Computed values

[HSE06 hybrid DFT] SrPbMgH6 [P3m1], +2.4% shear strain between [0001] and [1-100]: onset of strong absorption (10 per μm) = 3.618 eV, reflectance at 589 nm = 19.79 %, refractive index at 589 nm = 2.603, extinction coefficient at 589 nm = 0.000, refractive index at 193 nm = 1.553, extinction coefficient at 193 nm = 1.751
[HSE06 hybrid DFT] Sr3V2O8 [C2/m], on the lattice of Ca3V2O8: mean distance to the nearest neighbour = 1.830 Å, mean distance from the Sr site to its 6 nearest neighbours = 2.495 Å
[PET-OMat-S (machine-learned potential)] TiZrBi [P4/nmm]: lowest optical phonon at the zone centre (negative if imaginary) = 54.71 cm⁻¹
[vdW-DF-C09] PbBi2S4 [R-3m]: computed band gap = 0.47 eV
[r2SCAN+D3(BJ)] C16H12N2O8PtS4 [No. 2], at 4 GPa: longest distance from Pt to its first shell of neighbours = 2.301 Å, change in volume = -13.71 %
[DFT (PBEsol)] Ga4PAsSb2 [Amm2], at 1.5 GPa: onset of strong absorption (10 per μm) = 1.527 eV, reflectance at 589 nm = 41.26 %, refractive index at 589 nm = 4.267, extinction coefficient at 589 nm = 1.148, refractive index at 193 nm = 0.932, extinction coefficient at 193 nm = 2.526
[DFT (PBEsol)] CoNi5 [C2/m], -2% biaxial strain in the (001) plane: volume = 10.1 Å³ per atom
[r2SCAN meta-GGA] PtNiCu2Al6 [No. 156], +0.5% (0001) biaxial strain: lattice constant a = 4.157 Å, lattice constant c = 9.898 Å, density = 6.086 g/cm³, mean distance to the nearest neighbour = 2.435 Å, shortest distance from Pt to its first shell of neighbours = 2.495 Å, longest distance from Pt to its first shell of neighbours = 2.857 Å
[PET-OMat-S (machine-learned potential)] CdZn3S3Te [No. 160]: shear modulus (Hill average) = 24.88 GPa, Young's modulus (Hill average) = 64.99 GPa, elastic constant C11 = 96.83 GPa, elastic constant C12 = 41.47 GPa, elastic constant C13 = 31.59 GPa, elastic constant C33 = 99.23 GPa
[DFT-LDA] LaPd4Zn [Cmmm]: density of states within about 0.2 eV of the Fermi level = 0.383 states/eV per atom
[HSE06 hybrid DFT] SnCdTeSe [P4/mmm], at 3 GPa: computed band gap = 0.00 eV
[r2SCAN meta-GGA] Cr3Mo3Si2 [No. 148], uniaxially strained by +2% along [1-100]: mean transverse strain = -0.544 %
[GAM] In5P3Sb2 [Imm2], +4.5% biaxial strain in the (001) plane, other dimensions held: computed band gap = 0.00 eV
[r2SCAN meta-GGA] Cr2B3 [No. 63]: elastic Debye temperature = 1015 K
[PET-MAD-S 1.6 (machine-learned potential)] Au4AgSn [No. 12]: energy of formation = -0.01 eV per atom
[SevenNet-l3i5 (machine-learned potential)] MgB2Te4 [I4/m]: energy of formation = 0.09 eV per atom
[r2SCAN meta-GGA] MgZn5S6 [No. 21], uniaxially strained by -3% along [001]: lattice constant a = 5.495 Å, lattice constant b = 16.50 Å, lattice constant c = 5.266 Å, density = 3.782 g/cm³, mean distance to the nearest neighbour = 2.339 Å, shortest distance from Mg to its first shell of neighbours = 2.416 Å
[HSE06 hybrid DFT] Ba4SnBr10 [No. 87]: mean electron mass = 1.37 electron masses
[r2SCAN meta-GGA] Na2IrF6 (sodium hexafluoroiridate(IV)) [No. 162], +1% (0001) biaxial strain: net moment = 0.11 μB per atom
[r2SCAN meta-GGA] OsIn3 [No. 136]: elastic constant C13 = 75.10 GPa, elastic constant C33 = 139.2 GPa, elastic constant C44 = 71.23 GPa, Poisson's ratio (Hill average) = 0.261, longitudinal speed of sound in a polycrystal = 4.341 km/s, transverse speed of sound in a polycrystal = 2.467 km/s
[TM] ZrPdAuIn [No. 216]: volume = 18.3 Å³ per atom
[PBEsol+SOC] YRh2P2 [No. 129]: computed band gap = 0.00 eV
[HSE06 hybrid DFT] Ta2TiGe3C6 [No. 156], same cell size and shape as Ta2TiSi3C6: density of states within about 0.4 eV of the Fermi level = 0.248 states/eV per atom
[r2SCAN-L] Nb2V2PdIn [No. 35]: computed band gap = 0.00 eV
[DFT-LDA] TiFe2Al [No. 123]: density of states within about 0.2 eV of the Fermi level = 1.148 states/eV per atom, mean Fermi velocity = 2.248 10⁵ m/s, spin polarisation near the Fermi level = -17.59 %, largest spin moment on one atom = 0.155 μB
[HISS] NaHSe (sodium hydrogen selenide) [No. 11] (remark: doubtful): hole mass (harmonic mean over directions) = 0.697 m_e
[DFT (PBEsol)] GeSi5 [P-3m1]: lowest optical phonon at the zone centre (negative if imaginary) = 54.19 cm⁻¹
[DFT (PBEsol)] V4Co5P5 [I-4]: computed smallest direct gap = 0.652 eV
[HSE06 hybrid DFT] YPtMn [No. 51], same cell size and shape as YNiMn: density of states within about 0.2 eV of the Fermi level = 0.472 states/eV per atom
[MACE-MPA-0 (machine-learned potential)] In5N3P2 [R3m]: lowest optical phonon at the zone centre (negative if imaginary) = 38.58 cm⁻¹
[DFT (PBEsol)] Sc2Ga4AlInO12 [C2], +2% uniaxial strain along [100], other dimensions held (remark: doubtful): hole mass (harmonic mean over directions) = 2.365 m_e
[r2SCAN meta-GGA] Pt5Cu3 [No. 65]: density of states within about 0.2 eV of the Fermi level = 0.780 states/eV per atom, shear modulus (Hill average) = 69.49 GPa, Young's modulus (Hill average) = 189.3 GPa, Poisson's ratio (Hill average) = 0.362, longitudinal speed of sound in a polycrystal = 4.308 km/s, transverse speed of sound in a polycrystal = 2.004 km/s